## ordered HfSe₁.₂₅Te₀.₇₅ (space group Cm), ordering with Cm symmetry, 33% of pairs unlike
r²SCAN results
density of states within about 0.4 eV of the Fermi level: 0.153 states/eV per atom

## ordered Ta₀.₂₅Nb₀.₇₅S₂ (space group P2/m), under biaxial strain of -0.75% in the (001) plane
GFN1-xTB (tight binding) results
remark: doubtful: this method may have relaxed the cell to another structure than the given one
density of states within about 0.4 eV of the Fermi level: 1.126 states/eV per atom
energy relative to the unstrained cell: 0.840 meV/atom
mean in-plane stress, positive in tension: -1.245 GPa

## ordered Zr₀.₂₅Ti₀.₇₅Si₂ (space group Pmm2)
PBE results
density of states within about 0.4 eV of the Fermi level: 0.271 states/eV per atom

## MnAl6 (space group Cmcm)
rSCAN results
density of states within about 0.4 eV of the Fermi level: 0.307 states/eV per atom